[r2SCAN+rVV10] Hf₃Al₃C₅ (0001) (P6₃/mmc)/SrIn₂P₂ (0001) (P6₃/mmc) (remark: this method failed a lab check: work of separation): work of separation = 2.06 J m-2
[r2SCAN+rVV10] InGaN₂ (100) (Pmc2₁) [wurtzite (11-20)]/Cu₂ZnGeSe₄ (001) (I4̄2m): work of separation = 1.30 J m-2, shortest distance across the interface = 1.91 angstrom, dipole potential step across the interface = 0.14 eV
[r2SCAN+rVV10] Li₂SiO₃ (100)–Cd (0001) interface (remark: this method failed a lab check: a work of adhesion's change between two substrates): work of separation = 0.37 J m-2, work of adhesion (lesser of the work of separation and twice the metal surface energy) = 0.37 J m-2, θc = 101 deg
[r2SCAN+rVV10] AlNbO₄ (001) (C2/m)/SrF₂ (111) (Fm3̄m): work of separation = 0.59 J m-2, shortest distance across the interface = 1.88 angstrom, dipole potential step across the interface = 0.88 eV
[r2SCAN+rVV10] Nb₃Al₂C (100) (P4₁32)/HfSiS (001) (P4/nmm): work of separation = 1.70 J m-2, shortest distance across the interface = 2.47 angstrom, contact potential difference (CPD) = -0.86 eV
[r2SCAN+rVV10] Pm-3m NbO(100) on P42/mnm MgF2(100) (remark: this method failed a lab check: work of separation): work of separation = 1.14 J m-2
[r2SCAN+rVV10] HfB₂ (0001) (P6/mmm)/Fe₄N (111) (Pm3̄m): work of separation = 5.50 J m-2, shortest distance across the interface = 2.20 angstrom, contact potential difference (CPD) = -0.79 eV
[r2SCAN+rVV10] CoSi (111) (P2₁3)/Ti₂AlN (0001) (P6₃/mmc): work of separation = 5.08 J m-2, shortest distance across the interface = 2.25 angstrom, contact potential difference (CPD) = 0.05 eV
[r2SCAN+rVV10] Pb(111) on Li3PO4(110) (lithiophosphate structure) (remark: this method failed a lab check: a work of adhesion's change between two substrates): work of separation = 0.28 J m-2, work of adhesion (lesser of the work of separation and twice the metal surface energy) = 0.28 J m-2, θc = 114 deg
[r2SCAN+rVV10] Ir (111) (Fm3̄m)/HfO₂ (101) (P4₂/nmc) (remark: this method failed a lab check: work of separation): work of separation = 1.55 J m-2
[r2SCAN+rVV10] Pnma YF3(010) on F-43m ScNiBi(110): work of separation = 0.69 J m-2, shortest distance across the interface = 2.15 angstrom, dipole potential step across the interface = -0.32 eV
[r2SCAN+rVV10] MgGeAs₂ (001) (I4̄2d)/MoO₃ (100) (Pnma): work of separation = 1.18 J m-2, shortest distance across the interface = 1.98 angstrom, dipole potential step across the interface = -1.72 eV
[r2SCAN+rVV10] NiAl(110) on LaAlO3(10−14) (rhombohedral perovskite structure) (remark: this method failed a lab check: a work of adhesion's change between two substrates): work of separation = 1.11 J m-2, work of adhesion (lesser of the work of separation and twice the metal surface energy) = 1.11 J m-2, θc = 116 deg
[r2SCAN+rVV10] 4H SiC (112̄0)/ZnO (101̄0) (P6₃mc): work of separation = 2.65 J m-2, shortest distance across the interface = 1.68 angstrom, dipole potential step across the interface = 1.08 eV
[r2SCAN+rVV10] MgAg (110) (Pm3̄m)/Sb₂Te₃ (0001) (R3̄m) (remark: this method failed a lab check: work of separation): work of separation = 0.74 J m-2
[r2SCAN+rVV10] HfZrO₄ (101) (P1̄) [baddeleyite (-101)]/CaMg₂N₂ (101̄1) (P3̄m1): work of separation = 1.64 J m-2, shortest distance across the interface = 2.00 angstrom, dipole potential step across the interface = 0.51 eV
[r2SCAN+rVV10] AlN (112̄0)–Sc (0001) interface (remark: this method failed its lab check): work of separation = 2.72 J m-2, work of adhesion (lesser of the work of separation and twice the metal surface energy) = 2.72 J m-2, θc = 35 deg
[r2SCAN+rVV10] Fm-3m K2PdCl6(111) on P63/mmc MoTe2(0001): work of separation = 0.29 J m-2, shortest distance across the interface = 3.71 angstrom, dipole potential step across the interface = 0.98 eV
[r2SCAN+rVV10] Ce(001) on HfC(001) (rock salt structure): work of separation = 2.68 J m-2, work of adhesion (lesser of the work of separation and twice the metal surface energy) = 2.68 J m-2, θc = 33 deg, interfacial separation = 2.47 angstrom
[r2SCAN+rVV10] LaSeF (0001) (P6₃/mmc)/K₂Se₃ (110) (Cmc2₁): work of separation = 0.63 J m-2, shortest distance across the interface = 2.74 angstrom, dipole potential step across the interface = -0.26 eV
[r2SCAN+rVV10] ScAl₃ (100) (Pm3̄m)/TiO₂ (100) (P4₂/mnm) (remark: this method failed a lab check: work of separation): work of separation = 1.38 J m-2
[r2SCAN+rVV10] MgAu (111) (Pm3̄m)/CaAgP (101̄0) (P6̄2m) (remark: this method failed a lab check: work of separation): work of separation = 1.83 J m-2
[r2SCAN+rVV10] Ta (110) (Im3̄m)/FeAl₆ (111) (Cmcm): work of separation = 3.74 J m-2, shortest distance across the interface = 2.60 angstrom, contact potential difference (CPD) = 0.64 eV
[r2SCAN+rVV10] Co (111) (Fm3̄m)/CaI₂ (0001) (P3̄m1) (remark: this method failed a lab check: work of separation): work of separation = 0.31 J m-2
[r2SCAN+rVV10] TiSi₂ (021) (Cmcm)/Ir₃Ge₇ (110) (Im3̄m): work of separation = 2.51 J m-2, shortest distance across the interface = 2.33 angstrom, contact potential difference (CPD) = 0.28 eV
[r2SCAN+rVV10] Fddd Sc2Se3(001) on P-4m2 Ga2AsP(100) [zincblende (110)]: work of separation = 1.14 J m-2, shortest distance across the interface = 2.48 angstrom, dipole potential step across the interface = -0.41 eV
[r2SCAN+rVV10] CuInTe₂ (110) (I4̄2d)/InGaSb₂ (112) (P4̄m2) [zincblende (110)], fit 2: work of separation = 1.03 J m-2, minimum film–substrate interatomic distance = 2.54 angstrom, potential energy step across the interfacial dipole layer = 0.09 eV
[r2SCAN+rVV10] CuAl (112̄) (C2/m)/AlSb (110) (F4̄3m) (remark: this method failed a lab check: work of separation): work of separation = 1.41 J m-2
[r2SCAN+rVV10] R-3m KTbS2(0001) on Fm-3m ZrO2(111): work of separation = 0.21 J m-2, shortest distance across the interface = 2.93 angstrom, dipole potential step across the interface = -0.79 eV
[r2SCAN+rVV10] Na₂O (110)–Cu (111) interface (remark: this method failed a lab check: a work of adhesion's change between two substrates): work of separation = 1.05 J m-2, work of adhesion (lesser of the work of separation and twice the metal surface energy) = 1.05 J m-2, θc = 116 deg
[r2SCAN+rVV10] Ag(111) on TiO2(101) (rutile structure) (remark: this method failed a lab check: a work of adhesion's change between two substrates): work of separation = 0.75 J m-2, work of adhesion (lesser of the work of separation and twice the metal surface energy) = 0.75 J m-2, θc = 113 deg
[r2SCAN+rVV10] ZrIr₃ (100) (Pm3̄m)/Al₂O₃ (100) (C2/m) (remark: this method failed a lab check: work of separation): work of separation = 1.54 J m-2